formula & symmetry & case & theory & remark & result \\
\hline
D022 titanium trialuminide & I4/mmm, #139 & tetragonal D0_22-ordered, space group I4/mmm (No. 139) & PBEsol & not checked against measurements & ballistic conductance per unit area across the (001) plane 0.499 ×10¹⁵ S/m²; ballistic conductance per unit area across the (100) plane 0.550 ×10¹⁵ S/m²; ballistic conductance per unit area across the (110) plane 0.491 ×10¹⁵ S/m²; ballistic conductance per unit area across the (101) plane 0.545 ×10¹⁵ S/m²; ballistic conductance per unit area across the (111) plane 0.502 ×10¹⁵ S/m²; ⟨G/A⟩ in the ballistic limit, averaged over all plane normals 0.523 ×10¹⁵ S/m² \\
SiO2 film on a relaxed Si0.25Ge0.75(001) substrate & - & Ge atom (bonded to 1 Si at 2.41 Å and 3 Ge at 2.44 to 2.48 Å; 1.9 Å into the Si0.25Ge0.75 from the interface) in a stack & HSE06 ΔSCF & atoms' shifts narrowly missed their lab check; one small model of the interface; the alloy is an ordered stand-in & ΔBE(Ge 2p) vs. the Si0.25Ge0.75 interior mean 0.00 eV \\